Crystal, Symmetry, System, Method, Result, experiment
Sn3Co8Ti3Hf2, "Pm-3m, No. 221", -, r²SCAN, density 9.57 g/cm³; energy above competing phases 30 meV/atom; cohesive energy 5.01 eV/atom; states at Fermi level 0.25 per eV per atom, -
BaLaNbO5, P1, -, r²SCAN, density 6.10 g/cm³; energy above competing phases 67 meV/atom; cohesive energy 6.63 eV/atom, -
zinc-blende InSb, F-43m, -, r²SCAN+rVV10, density 5.67 g/cm³; energy above competing phases -183 meV/atom; cohesive energy 2.92 eV/atom, "density = 5.78 g/cm³ (zincblende, 298 K), cohesive energy = 523 kJ/mol (enthalpy of atomization)"
Mo4Sb2Te11, "R3, No. 146", -, HSE06, calculated band gap 1.10 eV, -
Fe3(HPO4)(H2PO4)(OH)6·6H2O, "P1, No. 1", -, r²SCAN+U+rVV10, magnetisation with spins free to turn 0.00 T; net moment per magnetic atom with spins free to turn 0.00 μB, -
cubic potassium hexahydridosilicate, "Fm-3m, No. 225", -, r²SCAN, energy to give off H2 0.55 eV per molecule; mass that the first step gives off as H2 3.59 %, -
marcasite-type osmium diphosphide, -, -, r²SCAN+rVV10, net magnetic moment 0.00 μB/atom, -
ZnCu2SiTe4, "Pmn21, No. 31", -, r²SCAN+rVV10, formation energy -0.20 eV/atom, -
Co2SrGeO6, "Cmcm, No. 63", -, r²SCAN+U, density 5.11 g/cm³; energy above competing phases -12 meV/atom, -
Ni2O5As, "C2/c, No. 15", -, r²SCAN+U, lead of the best altermagnetic order over the best other -18.8 meV per magnetic atom, -
Mn2Mg3N4, "Pmmn, No. 59", -, r²SCAN, net magnetic moment 0.00 μB/atom, -
pyrochlore V2Lu2O7, -, -, r²SCAN, shear modulus 99 GPa; Young's modulus 258 GPa, -
ordered Ga0.5Al0.5Te0.5S0.5, "R3m, No. 160", -, G0W0 from r²SCAN (with r²SCAN's spin-orbit coupling added), calculated least direct gap by G0W0 with spin-orbit coupling 1.75 eV; calculated excess of the least direct gap over the band gap by G0W0 with spin-orbit coupling 0.35 eV, -
Fe2O3, C2/m, -, r²SCAN+U+rVV10, shear modulus 65 GPa; Young's modulus 174 GPa, "Fe2O3 (hematite, R-3c): Young's modulus = 275 GPa; Fe2O3 (trigonal, R-3c): shear modulus = 93 GPa (293 K, polycrystal average from single-crystal data)"
Cu3YAs2, "P4/nmm, No. 129", non-spin-polarized, r²SCAN, formation energy -0.51 eV/atom, -
AuGeNbO5, P21/c, -, r²SCAN, density 7.79 g/cm³; energy above competing phases 102 meV/atom; cohesive energy 5.35 eV/atom, -